compound & symmetry & system & method & remark & result \\
\hline
cubic Cs2CuF6 & Fm-3m, #225 & neutral Cs vacancy, 36-atom simulation cell & GGA-PBEsol & - & M_tot per cell 2.999 μ_B; largest single-site spin moment (m_max) 0.335 μ_B \\
GeBiScTe4 & - & neutral Sc vacancy in a sheet, 28-atom simulation cell & GGA-PBEsol & doubtful: the cell, or its vacuum, may be too small for this result & M_tot per cell 1 μ_B; largest single-site spin moment (m_max) 0.230 μ_B \\
AgCrTe2 & R3m & neutral C interstitial, 28-atom cell & GGA-PBE & - & M_tot per cell 19 μ_B; largest single-site spin moment (m_max) 3.046 μ_B \\
rhombohedral ordered Sn1.5Ge1.5N4 & R-3m, #166 & Cr replacing Ge (4-fold site), 1/6 substitution & GGA-PBEsol & doubtful & M_tot per cell 1.905 μ_B \\
ScAlN2 & C2/m & Ge substituting for N (next to 4 Al and 2 Sc), 1 in 16 & GGA-PBEsol & doubtful & M_tot per cell 0.314 μ_B; largest single-site spin moment (m_max) 0.081 μ_B \\
sulvanite-type Cu3TaSe4 & P-43m & neutral Cu-on-Ta antisite, 32-atom cell & GGA-PBE & - & M_tot per cell 2 μ_B; largest single-site spin moment (m_max) 0.233 μ_B \\
rhombohedral ordered Sc0.5In0.25Al0.25N & R-3m, #166 & neutral N interstitial, 32-atom simulation cell & GGA-PBE & doubtful & M_tot per cell 0.124 μ_B; largest single-site spin moment (m_max) 0.049 μ_B \\
tetragonal perovskite PbTiO3 & - & neutral H interstitial, 30-atom simulation cell & optB86b-vdW & doubtful & M_tot per cell 0.332 μ_B; largest single-site spin moment (m_max) 0.079 μ_B \\
rhombohedral ordered Mg0.5Cd0.5Te & R3m, #160 & Ga replacing Mg, +0.75% biaxial strain in the (0001) plane (cubic {111}), 1 in 7 substituted & GGA-PBEsol & doubtful & M_tot per cell 0.249 μ_B; largest single-site spin moment (m_max) 0.055 μ_B \\
Cs2PtC2 & P-3m1 & neutral C vacancy, 30-atom cell & GGA-PBE & - & M_tot per cell 2 μ_B; largest single-site spin moment (m_max) 1.207 μ_B \\
trigonal GaAl5N6 & P31m, #157 & neutral N vacancy (site 1 of 3), 36-atom simulation cell & r²SCAN & - & M_tot per cell 0.998 μ_B; largest single-site spin moment (m_max) 0.205 μ_B \\
monoclinic ordered Al0.5Ga0.5N & Cm, #8 & neutral Ga vacancy, (11-20)-oriented, in-plane biaxial strain of -1%, supercell size 32 atoms & AM05 & - & M_tot per cell 3 μ_B; largest single-site spin moment (m_max) 0.609 μ_B \\
Ge3Si3N8 & P-6 & neutral Si vacancy, 28-atom cell & GGA-PBEsol & doubtful: the moment doesn't fit the electron count, so bands are partly filled on this k-mesh & M_tot per cell 3.404 μ_B; largest single-site spin moment (m_max) 0.657 μ_B \\
orthorhombic ordered W0.25Mo0.75S1.5Se0.5 & Pmm2, #25 & Br replacing Se, 1/4 substitution & LDA & doubtful & M_tot per cell 0.001 μ_B; largest single-site spin moment (m_max) 0.000 μ_B \\
orthorhombic ordered AlP0.25As0.75 & Pmm2, #25 & Pb replacing Al (next to 4 As), 1/16 substitution & PBEsol+D3(BJ) & doubtful: the moment doesn't fit the electron count, so bands are partly filled on this k-mesh & M_tot per cell 0.767 μ_B; largest single-site spin moment (m_max) 0.105 μ_B \\
rhombohedral LiBiO3 & R-3, #148 & neutral Bi vacancy, 40-atom simulation cell & GGA-PBEsol & - & M_tot per cell 5 μ_B; largest single-site spin moment (m_max) 0.606 μ_B \\
TiSn2Se6 & P-3m1 & In substituting for Sn, 12.5% In & PBE0 & doubtful & M_tot per cell 1 μ_B \\
Co & Fm-3m & Au substituting for Co, 1 in 27 & GGA-PBE & doubtful & M_tot per cell 42.9 μ_B \\
Zn2STe & P3m1 & Bi substituting for Te (site 2 of 2), 1 in 8 & LDA & doubtful: the moment doesn't fit the electron count, so bands are partly filled on this k-mesh & M_tot per cell 0.566 μ_B; largest single-site spin moment (m_max) 0.246 μ_B \\
Pb2ZrTiO6 & P4mm & N substituting for O (next to 1 Ti), 16.7% N & revPBE & - & M_tot per cell 1 μ_B; largest single-site spin moment (m_max) 0.844 μ_B \\
PbI2 & - & Bi replacing Pb in a sheet, 1/12 substitution & LDA & doubtful & M_tot per cell 0.500 μ_B; largest single-site spin moment (m_max) 0.109 μ_B \\
rhombohedral ordered LiZnP0.5As0.5 & R3m, #160 & neutral Li-on-Zn antisite (10-fold site), 24-atom supercell under +1.2% (0001) biaxial strain ({111} of the parent cubic lattice) & LDA+U & doubtful & M_tot per cell 0.004 μ_B; largest single-site spin moment (m_max) 0.000 μ_B \\
trigonal MgZn5O6 & P3m1, #156 & Ag replacing Zn (site 2 of 5), 1/15 substitution & r²SCAN & doubtful & M_tot per cell 0.360 μ_B; largest single-site spin moment (m_max) 0.098 μ_B \\
beta-Si3N4 & - & neutral N vacancy (site 2 of 2), 42-atom simulation cell & r²SCAN+rVV10 & - & M_tot per cell 1 μ_B; largest single-site spin moment (m_max) 0.052 μ_B \\
rhombohedral ordered Ga0.5Al0.5As0.5Sb0.5 & R3m, #160 & neutral As interstitial, 28-atom simulation cell & GGA-PBE & doubtful: the moment doesn't fit the electron count, so bands are partly filled on this k-mesh & M_tot per cell 0.852 μ_B; largest single-site spin moment (m_max) 0.181 μ_B \\
monoclinic ordered Ba0.5Sr0.5SO3 & Pm, #6 & Bi replacing S (site 2 of 2), 25% Bi-doped & LDA & doubtful & M_tot per cell 0.333 μ_B; largest single-site spin moment (m_max) 0.050 μ_B \\
trigonal ordered Si0.5Ge0.5 & P3m1, #156 & neutral Ge vacancy, 36-atom simulation cell & HSE06 & doubtful & M_tot per cell 0.000 μ_B \\
chalcopyrite AgAlS2 & I-42d, #122 & Cd replacing Al, 1/8 substitution & r²SCAN & - & M_tot per cell 0.948 μ_B; largest single-site spin moment (m_max) 0.051 μ_B \\
cubic AlN & F-43m, #216 & O replacing N, 1/27 substitution & AM05 & doubtful & M_tot per cell 0.001 μ_B; largest single-site spin moment (m_max) 0.000 μ_B \\
rhombohedral ordered NaTa0.5Nb0.5O3 & R-3, #148 & neutral Na-on-Nb antisite, 40-atom simulation cell & GGA-PBE & - & M_tot per cell 4 μ_B; largest single-site spin moment (m_max) 0.361 μ_B \\
rhombohedral NaPF6 & R-3, #148 & neutral Na vacancy, 32-atom simulation cell & r²SCAN & - & M_tot per cell 1 μ_B; largest single-site spin moment (m_max) 0.082 μ_B \\
Y2ScAlN4 & R-3m & C substituting for N (next to 3 Al and 3 Y), 1 in 16 & r²SCAN & - & M_tot per cell 1 μ_B; largest single-site spin moment (m_max) 0.434 μ_B \\